First-principles data

Calculations on a WTe2(001) [Pmn21]/BiInO3(010) [Pna21] stack with r2SCAN+rVV10 yield a minimum interfacial distance of 3.14 angstrom and an interface dipole barrier of -0.304 eV.
Calculations on a MnSb(10-10) [P63/mmc]/Ca2AsI(10-14) [R-3m] stack with r2SCAN+rVV10 yield a minimum interfacial distance of 2.72 angstrom and an interface dipole barrier of 1.34 eV.
With r2SCAN+rVV10, we obtain for Im-3m V(110) on F-43m CuBr(100) a minimum interfacial distance of 2.46 angstrom and an interface dipole barrier of -0.285 eV.
With r2SCAN+rVV10, we obtain for a Co2FeAl(100) [Fm-3m]/BiCuS2(001) [Pnma] stack a minimum interfacial distance of 2.17 angstrom and an interface dipole barrier of -0.635 eV.
With r2SCAN+rVV10, we obtain for an Al(111) [Fm-3m]/Sr4P2O(001) [I4/mmm] stack a minimum interfacial distance of 2.36 angstrom and an interface dipole barrier of 1.82 eV.
Calculations on a MoO2(100) [P42/mnm]/SiC2N4(100) [Pn-3m] stack, coincidence cell 4 with r2SCAN+rVV10 yield a minimum interfacial distance of 1.63 angstrom.
With r2SCAN+rVV10, we obtain for a Pd(100) [Fm-3m]/PtS(101) [P42/mmc] stack a minimum interfacial distance of 2.24 angstrom and an interface dipole barrier of -0.0807 eV.
With r2SCAN+rVV10, we obtain for P-3m1 Ag2F(10-10) on Pnma BeAl2O4(100) a minimum interfacial distance of 1.72 angstrom and an interface dipole barrier of -0.0372 eV.
With r2SCAN+rVV10, we obtain for a PdTe2(0001) [P-3m1]/Y3GaO6(110) [Cmc21] stack a minimum interfacial distance of 2.91 angstrom and an interface dipole barrier of 0.421 eV.
Calculations on an YB2(10-10) [P6/mmm]/Pt3Ge2(100) [Pnma] stack, coincidence cell 2 with r2SCAN+rVV10 yield a minimum interfacial distance of 1.94 angstrom.
With r2SCAN+rVV10, we obtain for a Nb3Sn(111) [Pm-3n]/HfO2(111) [Fm-3m] stack a minimum interfacial distance of 2.12 angstrom and an interface dipole barrier of -0.0904 eV.
Calculations on a Pt(111) [Fm-3m]/InP(110) [F-43m] stack, coincidence cell 4 with r2SCAN+rVV10 yield a minimum interfacial distance of 2.20 angstrom and an interface dipole barrier of 1.70 eV.
With r2SCAN+rVV10, we obtain for a C(110) [Fd-3m]/KCl(110) [Fm-3m] stack, coincidence cell 2 a minimum interfacial distance of 3.10 angstrom.
Calculations on a Ti(0001) [P63/mmc]/MgNb2O6(010) [Pbcn] stack, coincidence cell 2 with r2SCAN+rVV10 yield a minimum interfacial distance of 1.95 angstrom and an interface dipole barrier of 0.641 eV.
With r2SCAN+rVV10, we obtain for C2/m NbSb2(001) on I-42d MgSiAs2(110) a minimum interfacial distance of 2.49 angstrom and an interface dipole barrier of -0.459 eV.
With r2SCAN+rVV10, we obtain for a Pb(111) [Fm-3m]/MoS2(0001) [P63/mmc] stack a minimum interfacial distance of 3.25 angstrom and an interface dipole barrier of -0.768 eV.
With r2SCAN+rVV10, we obtain for an Ir2Si(001) [Pnma]/Bi2Se3(0001) [R-3m] stack a minimum interfacial distance of 2.39 angstrom and an interface dipole barrier of 0.0565 eV.
With r2SCAN+rVV10, we obtain for a ScPd3(100) [Pm-3m]/ZnIn2Se4(100) [I-4] stack a minimum interfacial distance of 2.42 angstrom and an interface dipole barrier of -0.945 eV.
With r2SCAN+rVV10, we obtain for an YNiSb(100) [F-43m]/SiC(100) [F-43m] stack, coincidence cell 2 a minimum interfacial distance of 1.99 angstrom and an interface dipole barrier of -2.79 eV.
With r2SCAN+rVV10, we obtain for a KTaO3(110) [Pm-3m]/BiAlO3(11-20) [R3c] stack a minimum interfacial distance of 1.91 angstrom.
With r2SCAN+rVV10, we obtain for an Ag(111) [Fm-3m]/CdAs2O6(10-10) [P-31m] stack a minimum interfacial distance of 2.23 angstrom and an interface dipole barrier of -1.64 eV.
Calculations on P4/nmm PaAs2(001) on Pm-3m ScF3(100) with r2SCAN+rVV10 yield a minimum interfacial distance of 2.05 angstrom and an interface dipole barrier of -1.07 eV.
With r2SCAN+rVV10, we obtain for a Ni2Si(101) [Pnma]/DyCl3(010) [Cmcm] stack a minimum interfacial distance of 2.28 angstrom and an interface dipole barrier of 0.948 eV.
With r2SCAN+rVV10, we obtain for a KBr(100) [Fm-3m]/BaAu2O4(112) [I41/a] stack a minimum interfacial distance of 2.47 angstrom and an interface dipole barrier of -0.931 eV.
Calculations on a Co2Si(001) [Pnma]/PbSe(110) [Fm-3m] stack, coincidence cell 2 with r2SCAN+rVV10 yield a minimum interfacial distance of 2.23 angstrom and an interface dipole barrier of 0.587 eV.
With r2SCAN+rVV10, we obtain for P6222 NbSi2(0001) on R-3m CsICl2(01-12) a minimum interfacial distance of 2.37 angstrom and an interface dipole barrier of -1.26 eV.
Calculations on a Cr3C2(001) [Pnma]/Bi2OS2(001) [P4/nmm] stack with r2SCAN+rVV10 yield a minimum interfacial distance of 2.26 angstrom and an interface dipole barrier of 0.626 eV.
Calculations on a CrB(010) [Cmcm]/AlSb(100) [F-43m] stack with r2SCAN+rVV10 yield a minimum interfacial distance of 2.21 angstrom and an interface dipole barrier of -0.713 eV.
With r2SCAN+rVV10, we obtain for a Rb3AuO(100) [Pm-3m]/SrTiO3(100) [Pm-3m] stack, coincidence cell 2 a minimum interfacial distance of 1.74 angstrom.
With r2SCAN+rVV10, we obtain for I4/m Nb5Se4(100) on Fm-3m ZrO2(110), fit 2 a minimum interfacial distance of 2.19 angstrom and an interface dipole barrier of 1.83 eV.
With r2SCAN+rVV10, we obtain for Fm-3m Ir2P(111) on P63mc ZnO(0001)B, fit 2 a minimum interfacial distance of 2.19 angstrom and an interface dipole barrier of -0.446 eV.
Calculations on an Ag(111) [Fm-3m]/BaF2(111) [Fm-3m] stack with r2SCAN+rVV10 yield a minimum interfacial distance of 2.58 angstrom and an interface dipole barrier of 0.995 eV.